First-principles data

Within DFT-HSE06, wurtzite AlN carrying Si on the cation sublattice at 2.08% site occupancy and C on the anion sublattice at 2.08% site occupancy (stress-free, Al₄₇SiCN₄₇ SQS supercell, one configuration) (remark: the same calculation in r2SCAN+rVV10 missed its lab check) is found to have an ordinary component of the high-frequency dielectric tensor, E ⊥ c of 4.18 and a high-frequency dielectric constant parallel to the c axis of 4.36.
Within ωB97M-V//ωB97X-D3(BJ), the gas-phase dissociation CoBr(CO)2 → CoBr(CO) + CO (remark: not checked against measurements) is found to have a 0 K bond dissociation energy of 0.85 eV.
Within transition-state theory on optB88-vdW//r2SCAN+rVV10 (no better than guessing on published processes), the initial uptake of HfCl4 after the inhibitor bis(dimethylamino)dimethylsilane (100 Pa; a layer with a one-molecule gap in each cell wherever it stays) on disordered RuO2 layer on Ru(0001), with 3.8 OH per nm² (a model of ruthenium's native oxide) versus amorphous SiO2 with 4.1 OH per nm² (under 10 Pa of precursor) (remark: r2SCAN+rVV10 missed its lab check on sticking probabilities; first steps on ideal surfaces, not a film's selectivity; one patch of a glass that a learned potential made; the slab has a lower form; this approach missed its lab check on selectivity; uptake on SiO2 may be too high; uptake on oxidised Ru is rough) is found to have a log₁₀ of the uptake-rate ratio of oxidized Ru to SiO₂ at 150 °C of 0.1, a log₁₀ of the uptake-rate ratio of oxidized Ru to SiO₂ at 250 °C of 0.5 and a log₁₀ of the uptake-rate ratio of oxidized Ru to SiO₂ at 350 °C of 1.0.
The reaction OH(surface) + HBr(g) → Br(surface) + H2O(g) on hydroxylated anatase TiO₂(001) [4.7 terminal OH nm⁻², 1.6 OH nm⁻² → Br] (simulation cell with a 1.28 nm² cross-section parallel to the surface) was studied in HSE06//r2SCAN+rVV10 (remark: not checked against measurements; a rebuilt layer, which a real surface needn't reach), where its mean ΔE_rxn from zero up to this coverage equals -0.02 eV and its mean ΔE_rxn from 0.8 nm⁻² up to this coverage equals 0.04 eV.
Mg-doped, O-deficient tetragonal HfO₂ (P42/nmc) with Mg on 6.25% of cation sites and compensating vacancies on 3.12% of O sites (coherent with the (111) plane of the polar phase at 0% biaxial strain, in its own most stable orientation, one SQS supercell (Hf₃₀Mg₂O₆₂)) was studied in r2SCAN+rVV10 (remark: the tetragonal cell is distorted, and is tetragonal only on average), where its mean q_B(Mg) equals 1.77 e, its mean q_B(Hf) equals 2.73 e and its mean q_B(O) equals -1.38 e.
Within rev-vdW-DF2, the reaction Ir(acac)* + H* → Ir* + Hacac* on Ir(211) (Hacac: acetylacetone (enol), acac: acetylacetonate) (remark: a much lower path may exist; DFT didn't follow the whole path) is found to have a breaking Ir-O bond distance at the TS of 2.10 Å, an oxygen-hydrogen distance in the activated complex (bond being formed) of 3.98 Å, an absolute value of the transition-state imaginary frequency, frozen slab of 41 cm-1, a net Bader charge of the adsorbate at the transition state of -0.46 e and a change in forward activation energy on including zero-point energy of -0.05 eV.
splitting of CHOH* into co-products CH* and OH* on the (111) face of copper was studied in optB88-vdW//rev-vdW-DF2 (remark: not checked against measurements), where its ΔE_r (each adsorbed species calculated separately) equals -0.15 eV.
the reaction Me-amd* → CH3NC(CH3)NCH2* + H* on Al/Sc-terminated Al3Sc(111) (Me-amd: N,N'-dimethylacetamidinate) was studied in optB88-vdW//rev-vdW-DF2 (remark: the same calculation in rev-vdW-DF2 missed its lab check), where its forward barrier E_a,fwd, referenced to the adsorbed reactant equals 1.05 eV.
Within B3LYP-D4/C-PCM with no outer waters, the aqueous species Pd(NH₃)₂(OH)(H₂O)⁺ (SP-4 geometry, singlet spin state) is found to have a r(O–H) for the most positive H of 0.973 Å, a zero point energy E_ZP of 306.0 kJ/mol and a ligancy of Pd of 4.
The reaction Hf(OtBu)4 → Hf(OtBu)3* + OtBu* (Hf(OtBu)4 = tetrakis(tert-butoxo)hafnium) on a-WO₃ with 4.1 OH/nm² (W native oxide model) (cell footprint 1.46 nm²) was studied in ωB97M-V//r2SCAN+rVV10 (remark: not checked against measurements; one patch of a glass that a learned potential made), where its reaction energy before product desorption, relative to the separated reactants equals -1.48 eV.
Zr on Mo's site beside a vacancy of Te in free-standing monolayer 2H-MoTe2 was studied in DFT-HSE06 (remark: such values missed their lab check), where its (-1/-2) CTL above the VBM equals 1.26 eV, its (-1/-2) CTL below the CBM equals 0.31 eV and its ε(-1/-2) vs. vacuum equals -3.96 eV.
The etch step (*O)Si(CH3)3 + HCl(g) + H2O(g) → (*O)SiCl(CH3)2 + CH4(g) + H2O(g) (HCl replacing CH3, with H2O as the proton's relay) on α-cristobalite SiO2(101) with 2.4 OSiMe3 and 2.4 OH per nm² (1.63 nm² cell) was studied in ωB97M-V//r2SCAN+rVV10 with a CCSD(T) cluster correction (remark: not checked against measurements), where its combined adsorption energy of the two reactant molecules before reaction (negative = exothermic) equals -1.10 eV, its reaction energy from the separated reactants to the separated products equals -1.23 eV, its final-state energy before desorption, relative to the separated reactants equals -1.74 eV and its energy to desorb both gaseous products equals 0.51 eV.
Within r2SCAN+rVV10, a superlattice of alternating (001) layers of anatase TiO₂ and ZrO₂ (alternating blocks of 3 and 1 cation layers, unstressed cell, SG C2) (remark: not checked against measurements; its symmetry isn't settled) is found to have a proportion of the valence band edge derived from oxygen states of 0.98 and a titanium character of the conduction-band-edge states of 0.96.
Within rev-vdW-DF2, the fragmentation Ta(NH₂)(HI)I(a) → Ta(NH₂)I(a) + HI(a) on (101̄1)-oriented ε-TaN with nitrogen termination (remark: this method puts whole depositions too far uphill) is found to have a ΔE_r (each adsorbed species calculated separately) of -0.41 eV.
Tetrakis(tert-butoxo)hafnium adsorbed on clean Pt(111) (cell footprint 1.67 nm²) was studied in r2SCAN+rVV10 (remark: its electronic state is in doubt), where its minimum Hf(molecule)–Pt(surface) distance equals 2.85 Å, its minimum O(molecule)–Pt(surface) distance equals 2.13 Å, its maximum fractional increase in the molecule's Hf-O bond length upon adsorption equals 13 % and its total Bader charge of the adsorbed molecule equals 0.34 e.
An In atom (bonded to 6 O at 2.05 to 2.35 Å) in amorphous mixed oxide of indium, gallium and zinc in the atomic proportions 3:1:2 (defect-free quenched configuration #6) was studied in LAK on r2SCAN geometries (remark: such values missed their lab check, which had only other elements; a learned potential made the glass), where its nuclear quadrupole interaction constant C_Q(¹¹⁵In) equals -289 MHz.